Li substituting for Si in CsCl-type CoSi (Pm-3m) (1 in 16) was studied in r²SCAN, where its mean density of states in a window of roughly ±0.4 eV centred on EF equals 0.190 states/eV per atom, its spin polarization near the Fermi level equals 17.89 %, its net spin magnetisation per cell equals 13.38 μB and its maximum atom-resolved spin moment equals 0.927 μB. Pb substituting for Zr in Hf2ZrNbN4 (P-6m2) (1 in 4) was studied in r²SCAN+SOC, where its mean density of states in a window of roughly ±0.4 eV centred on EF equals 0.331 states/eV per atom. A neutral vacancy on the Mg sublattice (V_{Mg}) in MgCoB (P4/nmm, no. 129) (24 atoms per supercell) was studied in GGA-PBEsol, where its mean density of states in a window of roughly ±0.4 eV centred on EF equals 0.390 states/eV per atom. The (100) face of TaRu (Cmmm, no. 65) (t_film = 12.2 Å) was studied in HSE06, where its theoretical bandgap equals 0.00 eV. Cd substituting for In in antiperovskite Sc3InN (Pm-3m) (1 in 7) was studied in HSE06, where its mean density of states in a window of roughly ±0.4 eV centred on EF equals 0.370 states/eV per atom. Within GGA-PBEsol, neutral Ar in an interstitial position (Ar_{i}) in La2Ir4CoAs3 (P-4m2, no. 115) (30 atoms per supercell) is found to have a maximum host-atom displacement Δr_max of 1.168 Å. The (001) face of BiF2Cl (Cmcm, no. 63) (t_film = 7.2 Å) was studied in HSEsol, where its theoretical lowest direct bandgap equals 4.612 eV. A neutral vacancy on the Te sublattice (V_{Te}) (site 3 of 5) in Cu4GaTe5 (Cm, no. 8) (30 atoms per supercell) was studied in r²SCAN+SOC, where its mean density of states in a window of roughly ±0.4 eV centred on EF equals 0.549 states/eV per atom. The neutral P self-interstitial (P_{i}) in ordered K1.5Na0.5PO3F (P-3m1, no. 164) (42 atoms per supercell) was studied in DSH (remark: doubtful), where its theoretical widest gap in the density of states around EF equals 4.681 eV. Sn4SO7 (R3, no. 146) was studied in HSE06, where its photon energy at which the absorption coefficient reaches 10 μm⁻¹ equals 3.779 eV, its optical reflectivity at a wavelength of 589 nm equals 17.35 %, its refractive index at 589 nm equals 2.397, its refractive index at 193 nm equals 2.275 and its extinction coefficient at 193 nm equals 0.982. CoOsF6 (R-3, no. 148) was studied in HSE06, where its magnetization M equals 0.38 μB/atom. A neutral Na-on-Ag antisite (Na_{Ag}) in NaAgF2 (P63/mmc, no. 194) (32 atoms per supercell) was studied in WC, where its theoretical widest gap in the density of states around EF equals 1.439 eV and its theoretical HOMO-LUMO gap equals 1.439 eV. A substitutional S impurity at the Te site (S_{Te}) (site 2 of 4) in GeBi4Te7 (P-3m1, no. 164) (sublattice concentration 1/21) was studied in HSE06 (remark: doubtful: it includes the strain energy of another functional's geometry), where its ΔE_sub equals 0.06 eV. Within DD-PBE0, a substitutional Rh impurity at the Si site (Rh_{Si}) in orthorhombic SiS2 (Ibam, no. 72) (25% Rh-doped) (remark: doubtful) is found to have a theoretical widest gap in the density of states around EF of 1.957 eV. A substitutional Ga impurity at the In site (Ga_{In}) (site 2 of 2) in Mg12RhIn3 (P4/mmm, no. 123) (sublattice concentration 1/6) was studied in PBEsol+DMFT, where its largest long-lived d-shell local moment in the paramagnetic state equals 0.029 μB and its max. instantaneous d moment equals 0.939 μB. Within LDA, the (001) face of FeB-type ZrGe (t_film = 8.1 Å) is found to have a work function Φ of 4.10 eV. Ca5AuZn4 (P4/mmm, no. 123) was studied in HSE06, where its mean density of states in a window of roughly ±0.4 eV centred on EF equals 0.554 states/eV per atom. The (11-20) face of LaPdCuGa (R3m, no. 160) (t_film = 6.5 Å) was studied in AM05, where its work function Φ equals 3.12 eV. Within r²SCAN, a neutral Si vacancy (6-fold site) in Y2Au2Si3 (P21/m) (28-atom cell) is found to have an average outward displacement of the defect's nearest neighbors of -0.056 Å and a maximum host-atom displacement Δr_max of 0.150 Å. Within HSE06, the (100) face of NbMo2Al8 (C2/m, no. 12) (t_film = 13.6 Å) (remark: doubtful: it includes the strain energy of another functional's geometry) is found to have a surface energy of 2.19 J/m^2. Within r²SCAN, P substituting for Ge in Sn4GeSi3 (Amm2) (1 in 4) is found to have a theoretical HOMO-LUMO gap of 0.000 eV. A neutral vacancy on the Sn sublattice (V_{Sn}) (site 6 of 8) in Au3Cu5Sn8 (P3m1, no. 156) (48 atoms per supercell) was studied in r²SCAN, where its mean density of states in a window of roughly ±0.4 eV centred on EF equals 0.336 states/eV per atom. ordered Zn0.25Cd0.75S0.25Te0.75 (R3m, no. 160) was studied in PET-OMat-S (machine-learned potential), where its cell volume per atom equals 31.9 Å3/atom. The (100) surface of La4Sn2O (I4/mmm) (4.8 Å film) was studied in r²SCAN, where its mean density of states in a window of roughly ±0.2 eV centred on EF equals 1.122 states/eV per atom.